First-principles data

We ran r2SCAN on Zr3Ta6BC2 (C2/m, No. 12) and found that its density of states within about 0.4 eV of the Fermi level is 0.527 states/eV per atom, its highest zone-centre vibration of the computed cell is 737.7 cm⁻¹ and its energy of mixing from ZrTa2C and ZrTa2B in the Cmmm structure is -9.554 meV/atom.
We ran optB86b-vdW+SOC on paramontroseite VO2 (under biaxial strain of -2.4% in the (010) plane) and found that its density of states within about 0.4 eV of the Fermi level is 0.529 states/eV per atom, its largest spin moment on one atom is 1.018 μB and its largest orbital moment on one atom, in size is 0.024 μB.
When YZnPtGe2 (F222) is calculated with r2SCAN, the density of states within about 0.4 eV of the Fermi level is 0.197 states/eV per atom and the highest zone-centre vibration of the computed cell is 281.6 cm⁻¹.
When titanium tantalum oxide (TiTaO4) (I41md, No. 109) is calculated with BEEF-vdW, the density of states within about 0.4 eV of the Fermi level is 0.440 states/eV per atom, the spin polarisation near the Fermi level is 74.25 % and the largest spin moment on one atom is 0.733 μB.